Calculations on C18H6Br2N2O2 (#14) with r2SCAN+rVV10 yield a valence-band separation Ev1 − Ev2 of 0.00 eV.
Calculations on BaO3Ti (#12) with r²SCAN yield a valence-band separation Ev1 − Ev2 of 0.03 eV.
Calculations on C18H15NO3 (P-1) with r2SCAN+rVV10 yield a valence-band separation Ev1 − Ev2 of 0.05 eV.
Calculations on La3ONSe2 (C2/m) with r²SCAN yield a valence-band separation Ev1 − Ev2 of 0.12 eV.
With r2SCAN+rVV10, we obtain for BrRb3S (#62) a valence-band separation Ev1 − Ev2 of 0.00 eV.
With r2SCAN+rVV10, we obtain for ordered Mg0.75Zn0.25Po (#215) a valence-band separation Ev1 − Ev2 of 0.00 eV.
Calculations on BaAg4Br6 (I-42m) with r2SCAN+rVV10 yield a valence-band separation Ev1 − Ev2 of 0.00 eV.
With r²SCAN, we obtain for O2Ti (#12) a valence-band separation Ev1 − Ev2 of 0.21 eV.